According to PBEsol + Kubo-Greenwood, vacancies created by randomly removing Si atoms in FeSi₂ (space group P4/mmm, tetragonal) (6.2 per 100 lattice sites, i.e. 9% of the Si sublattice, ferromagnetic initialization, static lattice, directionally averaged) (remark: may be somewhat high, as the method gives the perfect crystal a resistivity too; the host has few or slow carriers, so it may be off severalfold; not fully relaxed) has a residual electrical resistivity of the up-spin subband alone (initial moments taken as spin up) of 280 micro-ohm cm and a spin-down residual resistivity (spin antiparallel to the initial moments) of 310 micro-ohm cm.